- WMoTe2Se2 (space group P-6m2): r2SCAN+rVV10 average Bader charge of W 0.69 e, average Bader charge of Mo 1.10 e, average Bader charge of Te -0.33 e, average Bader charge of Se -0.56 e
- La4AcN5 (lanthanum actinium nitride) (space group Immm): DFT-r2SCAN average Bader charge of La 1.81 e, average Bader charge of Ac 1.93 e, average Bader charge of N -1.84 e
- Cu7Zn4Ga intermetallic (space group P-1): DFT-r2SCAN average Bader charge of Cu -0.12 e, average Bader charge of Zn 0.16 e, average Bader charge of Ga 0.19 e
- CsK2Mn(PO4)2 (space group C2/m): r2SCAN+U average Bader charge of Cs 0.89 e, average Bader charge of K 0.87 e, average Bader charge of Mn 1.96 e, average Bader charge of P 3.85 e, average Bader charge of O -1.53 e
- CaCr4(PO4)4 (space group P1): r2SCAN+U average Bader charge of Ca 1.68 e, average Bader charge of Cr 1.73 e, average Bader charge of P 3.87 e, average Bader charge of O -1.51 e
- Y4W2Zn3C3 (yttrium tungsten zinc carbide) (space group C2/c): DFT-r2SCAN average Bader charge of Y 1.66 e, average Bader charge of W 0.83 e, average Bader charge of Zn -0.89 e, average Bader charge of C -1.87 e
- TaFe2Al5 intermetallic (space group I4/mmm): DFT-r2SCAN average Bader charge of Ta -1.16 e, average Bader charge of Fe -1.63 e, average Bader charge of Al 0.88 e
- Sc4CSb2 (space group I4/mmm): DFT-r2SCAN average Bader charge of Sc 1.53 e, average Bader charge of C -2.29 e, average Bader charge of Sb -1.91 e